Calculated properties

At the one-shot HSE06 on r²SCAN+rVV10 orbitals and geometries level, a free-standing (011) film of 6 cation layers cut from polar orthorhombic (Pca21) Hf0.5Zr0.5O2 (polar axis c, Hf and Zr in alternate planes, with 1 × (OH⁻ added on the positive face and H⁺ added on the negative face) per 37 Å² cell) (remark: not checked against measurements; the bare film is only metastable) shows a reaction energy ΔE per +/− charge pair deposited on the surfaces of the adsorbate-free slab, with H2O as reactant (negative if downhill) of -2.949 eV. According to r²SCAN on r²SCAN+rVV10 geometries, an unsupported 12-cation-layer (011) slab cleaved from ferroelectric o-HfO2 (Pca21) (polar axis c, with 3 H2O taken up on each face and 1 × (H⁺ taken off on the positive face and H⁺ added on the negative face) per 37 Å² cell) (remark: not checked against measurements; the bare film is only metastable) has a reaction energy ΔE_rxn for H2O uptake (per cell, bare-film reference, negative if downhill) of -10.212 eV. At the r²SCAN+rVV10 level, an unsupported 12-cation-layer (001) slab cleaved from ferroelectric o-ZrO2 (Pca21) (polar axis c, with 1 × (F⁻ added on the positive face and O replaced by F on the negative face) per 27 Å² cell) (remark: not checked against measurements; rough, as the bare film leaves this phase) shows an energy change ΔE on adding charges to the faces of the bare film by uptake of HF and loss of H2O (per pair, negative when favoured) of -2.398 eV.